Calculated properties

Ti2NbTa2C5 (titanium niobium tantalum carbide) (R3m, no. 160), ε_[0001] = -2%, uniaxial by LAK => average DOS within approximately ±0.2 eV of the Fermi level 0.284 states/eV per atom
TiGeSi (F222, no. 22), +0.5% (001) biaxial strain by PBE => average DOS within approximately ±0.2 eV of the Fermi level 0.363 states/eV per atom, E_strain 0.509 meV per atom, avg. in-plane stress (+ = tension) 1.249 GPa
Si2SeCTe5 (P3m1, no. 156), at 4 GPa by LDA (VWN) (remark: doubtful: the cell's symmetry or starting geometry may have kept it from a lower structure) => average DOS within approximately ±0.2 eV of the Fermi level 0.535 states/eV per atom
Sr2BiTaO6 (strontium bismuth tantalum oxide) (P4/mmm, no. 123) by PBEsol => average DOS within approximately ±0.2 eV of the Fermi level 0.088 states/eV per atom
intermetallic NaCd2 (Fd-3m, no. 227) by WC => average DOS within approximately ±0.2 eV of the Fermi level 0.338 states/eV per atom
TaVCN (Pmm2, no. 25), ε_[100] = -1.5%, uniaxial by r2SCAN => average DOS within approximately ±0.2 eV of the Fermi level 0.635 states/eV per atom, E_strain 5.626 meV per atom, tension-positive uniaxial stress -12.04 GPa
Ta3Al2C3Si2 (R3m, no. 160) by PBE => average DOS within approximately ±0.2 eV of the Fermi level 0.229 states/eV per atom
Pt3NiGe2Si2 (Pm, no. 6), -3% (001) biaxial strain by r2SCAN => average DOS within approximately ±0.2 eV of the Fermi level 0.290 states/eV per atom
rhodium (Fd-3m, no. 227) by r2SCAN => average DOS within approximately ±0.2 eV of the Fermi level 1.425 states/eV per atom, spin polarization near E_F -48.57 %, highest spin moment of any atom 1.380 μB
VZrTiN3 (vanadium zirconium titanium nitride) (P3m1, no. 156) by PBE => average DOS within approximately ±0.2 eV of the Fermi level 0.494 states/eV per atom
YZn3 (Fm-3m), at 3 GPa by LDA (VWN) => average DOS within approximately ±0.2 eV of the Fermi level 0.279 states/eV per atom, average band velocity magnitude at E_F 8.916 10⁵ m/s
In (I-43d), -3% biaxial strain in the (001) plane, other dimensions held by LDA (remark: doubtful: the k-mesh, or the interpolation on it, may be too coarse) => average DOS within approximately ±0.2 eV of the Fermi level 0.480 states/eV per atom